Calculated properties

When the reaction Si-O + HF → Si-F + H-O of one molecule with one Si-O bond in carbon-bridged OSG (SiCOH) with bridging CH2:O = 1:3 (model Si32C16O48H32) (site selected for a low-energy activated complex, Si–O distance 1.62 Å, first shell of 3 O and 1 C for the attacked Si and 2 Si for the leaving O, Si–O–Si = 127°) is calculated with r²SCAN+rVV10 (remark: the glass is a bond-switching model; the attacked bond doesn't fully break), the zero-point energy (ZPE) contribution to the transition state energy, referenced to the isolated molecule and the empty glass is 0.00 eV and the zero-point energy correction to the reaction energy (relative to the free gas and the empty glass) is 0.10 eV.
We ran r²SCAN+rVV10 on the reaction Hf-N + H2O → Hf-OH + H-N of one molecule with one Hf-N bond in Hf2Si2O5N2 (amorphous) (at one 2.17 Å bond picked as typical, with the attacked Hf bonded to 3 N and 5 O, and the leaving N to 1 Si and 3 Hf at angles of 90°, 109° and 125° to the bond) (remark: a learned potential made the glass; other bonds change too; the attacked bond doesn't fully break; a higher saddle may lie on the way) and found that its zero-point energy (ZPE) contribution to the transition state energy, referenced to the isolated molecule and the empty glass is -0.01 eV.
We ran r²SCAN+rVV10 on the reaction Si-O + NH3 → Si-NH2 + H-O of one molecule with one Si-O bond in amorphous MgSiO3 (at one 1.63 Å bond picked as typical, with the attacked Si bonded to 4 O, and the leaving O to 2 Si at an angle of 125° to the bond) (remark: a learned potential made the glass; other bonds change too; rough, as the saddle's unstable mode wasn't resolved) and found that its zero-point energy (ZPE) contribution to the transition state energy, referenced to the isolated molecule and the empty glass is 0.04 eV.
When the reaction OH* + H2 → H* + H2O on Cu2O(100) with 5.6 bridging OH/nm² (model of native copper oxide) (A = 1.43 nm² per cell) is calculated with r²SCAN+rVV10, the zero-point energy difference between the transition state and the separated reactants is 0.09 eV.
We ran r²SCAN+rVV10 on the reaction P-O + H2O → P-OH + H-O of one molecule with one P-O bond in phosphosilicate glass with one P to eight Si (modelled as Si32P4O74) (at one 1.57 Å bond picked as typical, with the attacked P bonded to 4 O, and the leaving O to 1 P and 1 Si at an angle of 132° to the bond) (remark: the glass is a bond-switching model; the highest of 2 saddles; the H passes by way of another atom; a higher saddle may lie on the way) and found that its zero-point energy (ZPE) contribution to the transition state energy, referenced to the isolated molecule and the empty glass is 0.01 eV.
We ran r²SCAN+rVV10 on the etch step *InF4 + *O + HF(g) + HF(g) → *InF4-F + *O-H + HF(g) (HF splitting its H-F bond over InF4 and O, with a second HF as the proton's relay) on fluorinated In2O3(111) surface of the bixbyite phase at a F coverage of 10.1 nm⁻² (surface area of 1.78 nm² per cell) (remark: the saddle covers only a later part of the step; the saddle may be that of another motion; the surface has many forms, and lower ones may exist) and found that its ZPVE correction to the saddle-point energy relative to isolated reactants is 0.18 eV.
When the reaction Hf-O + NH3 → Hf-NH2 + H-O of one molecule with one Hf-O bond in HfO2 (amorphous) (one typical site with d(Hf–O) = 2.2 Å, CN(attacked Hf) = 6 O, CN(leaving O) = 4 Hf, ∠Hf–O–Hf = 99°, 102° and 105° to this bond) is calculated with r²SCAN+rVV10 (remark: a learned potential made the glass; other bonds change too; the attacked bond doesn't fully break), the zero-point energy (ZPE) contribution to the transition state energy, referenced to the isolated molecule and the empty glass is 0.02 eV and the zero-point energy correction to the reaction energy (relative to the free gas and the empty glass) is 0.10 eV.
We ran r²SCAN+rVV10 on the reaction Si-OH + HF → Si-F + H2O of one molecule with one Si-OH bond in amorphous SiO2 (OH/Si = 1/6, modeled as Si36O75H6) (at a representative 1.61 Å Si–O bond, with the attacked Si coordinated by 4 O, and the leaving O by 1 H and 1 Si at 124° to that bond) (remark: the glass is a bond-switching model; the highest of 2 saddles) and found that its zero-point energy (ZPE) contribution to the transition state energy, referenced to the isolated molecule and the empty glass is 0.03 eV.
When the reaction O-AlMe2* + OH → O-AlMe(OH)* + Me (ligand's substitution by a radical; following O-H* + AlMe3 → O-AlMe2* + CH4; the grafted Al is bonded to one O and one OH of the surface) on α-cristobalite SiO2(101) with a single-silanol density of 4.9 nm⁻² (in-plane supercell area of 1.63 nm²) is calculated with r²SCAN+rVV10, the change in zero-point energy from the separated reactants to the transition state is 0.03 eV and the zero-point energy correction to the reaction energy (separated reactants to separated products) is -0.02 eV.
We ran r²SCAN+rVV10 on the reaction Si-N + HF → Si-F + H-N of one molecule with one Si-N bond in Si44N62H26 model of a-SiN:H with 20% hydrogen content (for one representative 1.8 Å Si–N bond, attacked Si coordinated by 4 N, leaving N by 3 Si, at 113° and 140° to the breaking bond) (remark: the glass is a bond-switching model; the attacked bond doesn't fully break; a higher saddle may lie on the way) and found that its zero-point energy (ZPE) contribution to the transition state energy, referenced to the isolated molecule and the empty glass is 0.05 eV.
We ran r²SCAN+rVV10 on the reaction Al-O + H2O → Al-OH + H-O of one molecule with one Al-O bond in Al2O3 (amorphous) (for one representative 1.95 Å Al–O bond, attacked Al coordinated by 5 O, leaving O by 3 Al, at 98° and 121° to the breaking bond) (remark: a learned potential made the glass; other bonds change too; rough, as the saddle's unstable mode wasn't resolved; includes a lasting rearrangement of the glass) and found that its zero-point energy (ZPE) contribution to the transition state energy, referenced to the isolated molecule and the empty glass is 0.10 eV.
We ran r²SCAN+rVV10 on the reaction Si-C + H2 → Si-H + H-C of one molecule with one Si-C bond in amorphous SiC:H dielectric whose H atomic fraction is 42% (represented by Si40C44H60) (at one 1.97 Å bond picked for a low transition state, with the attacked Si bonded to 3 C and 1 Si, and the leaving C to 2 H and 2 Si at angles of 103°, 110° and 130° to the bond) (remark: the glass is a bond-switching model; other bonds change too) and found that its zero-point energy (ZPE) contribution to the transition state energy, referenced to the isolated molecule and the empty glass is 0.12 eV.
We ran r²SCAN+rVV10 on the reaction Si-N + H2 → Si-H + H-N of one molecule with one Si-N bond in H-containing amorphous SiBCN (8 at.% H, simulated as Si28B24N54C8H10) (one typical reaction site, bond length 1.77 Å, first shell of the attacked Si: 4 N, of the leaving N: 1 B and 2 Si at 110° and 130° to the bond) (remark: the glass is a bond-switching model; this glass's gap and easiest reactions may be those of defects; the highest of 2 saddles; the attacked bond doesn't fully break) and found that its zero-point energy (ZPE) contribution to the transition state energy, referenced to the isolated molecule and the empty glass is 0.27 eV.
When the etch step (*Si)SiBr3 + Br(g) → *Si• + SiBr4(g) (Br• breaking the last Si-Si back bond) on Si(111) with one H on each top Si atom (surface area of 1.15 nm² per cell) is calculated with r²SCAN+rVV10 (remark: its electronic state is in doubt; without the halogen atom's spin-orbit coupling), the ZPVE correction to the saddle-point energy relative to isolated reactants is 0.00 eV.
We ran r²SCAN+rVV10 on the reaction Si-Si + H2 → Si-H + H-Si of one molecule with one Si-Si bond in a-Si:H with 10 at.% H (H12Si108 model) (at one 2.43 Å bond picked for a low product, with the attacked Si bonded to 4 Si, and the leaving Si to 4 Si at angles of 62°, 91° and 119° to the bond) (remark: a learned potential made the glass; some cells of the glass have a lower form; the highest of 2 saddles; a higher saddle may lie on the way) and found that its zero-point energy (ZPE) contribution to the transition state energy, referenced to the isolated molecule and the empty glass is 0.06 eV.
We ran r²SCAN+rVV10 on the reaction S-S + HF → S-F + H-S of one molecule with one S-S bond in GeS2 (amorphous) (at one 2.06 Å bond picked for a low transition state, with the attacked S bonded to 2 S, and the leaving S to 1 S and 1 Ge at an angle of 96° to the bond) (remark: a learned potential made the glass; other bonds change too) and found that its zero-point energy (ZPE) contribution to the transition state energy, referenced to the isolated molecule and the empty glass is 0.00 eV.